Compound, Space group, Functional, Average volume per atom [Å³/atom]
La4Zn5P, P-1, r²SCAN, 24.7
LuNbO₃, Pbca, r²SCAN, 12.3